Simulation summary

Formula, Space group, Theory, Density [g/cm³], Energy above competing phases [meV/atom], Cohesive energy [eV/atom], States at Fermi level [per eV per atom]
La3Zn2, P4/mbm, r2SCAN, 6.23, 74, 3.15, 1.31